First-principles data

Calculations on Y3As2 (space group R-3m, No. 166) with r2SCAN+rVV10 yield a density of states within about 0.2 eV of the Fermi level of 0.759 states/eV per atom.
Calculations on Pd2Si (space group P6_3/mmc, No. 194) with TPSS yield a density of states within about 0.2 eV of the Fermi level of 0.446 states/eV per atom.